HSE run on GaO (Pnma) finished: calculated band gap Eg = 3.54 eV
r²SCAN+U run on CaCr₂O₄ (Pmmn) finished: calculated minimum vertical gap between the valence and conduction bands = 3.26 eV
r²SCAN run on LiTi₂VN₄ (I4̄m2) finished: crystallographic density Dx = 4.89 g/cm³, energy relative to competing phases = 36 meV per atom, cohesive energy = 5.87 eV atom⁻¹, total density of states (TDOS) at EF = 0.34 per eV per atom
r²SCAN+DMFT at 600 K with a fixed double counting run on Cr₃Fe₃BP₂ (P6̄2m), double counting: fixed, bands: r2scan, kelvin: 600 finished: magnetic-ion contribution to the states at the poorer edge of the DMFT gap (0 if there is no gap or a wide band sets it) = 0.00 %